- CoCuInSb (P2/m), -0.8% uniaxial strain along [010]: MACE-MPA-0 (machine-learned potential) volume 18 Å³ per atom